Calculated properties

| crystal | symmetry | case | method | remark | ⁶⁷Zn principal hyperfine coupling constant (smallest in magnitude) [MHz] | principal component of A(⁶⁷Zn) with the second-largest absolute value [MHz] | largest-magnitude principal value of the ⁶⁷Zn hyperfine tensor [MHz] |
|---|---|---|---|---|---|---|---|
| InGaZnO4 | P2/m | Sn on In's site next to a vacancy of Ga, Ga and Zn ordered in rows, charge -1, spin 1/2, on the In site with 6 O at a mean 2.19 Å, about C1 symmetry, nucleus: Zn with 4 O at 1.95 to 2.01 Å, 1.98 Å from the atom with the most spin | HSE06 | the isotropic part lacks core polarization | -14.2 | -17.3 | -21.1 |
| wurtzite ZnO | - | (Ga(Zn) + V(Zn)) complex, charge +1, spin 1, about Cs symmetry, nucleus: Zn with 4 O at 1.94 to 2.00 Å, 2.0 Å from the atom with the most spin, mean of 2 alike, the higher in isotropic coupling's size of 2 such | HSE06 | the isotropic part lacks core polarization | -8.68 | -9.18 | -11.8 |
| Si-I | - | (C(Si) + Zn(Si)) complex, charge -1, spin 1/2, about Cs symmetry, nucleus: Zn with 1 C at 2.12 Å and 3 Si at 2.42 to 2.53 Å, part of the defect, 2.51 Å from the atom with the most spin | HSE06 | the isotropic part lacks core polarization | -0.25 | -25.3 | -28.9 |
| beta-Ga2O3 | - | point defect Zn(Ga), charge 0, spin 1/2, on the Ga site with 4 O at a mean 1.84 Å, about Cs symmetry, nucleus: Zn with 4 O at 1.89 to 2.02 Å, part of the defect, 2.02 Å from the atom with the most spin | HSE06 | the isotropic part lacks core polarization | -12.4 | -20.9 | -21.9 |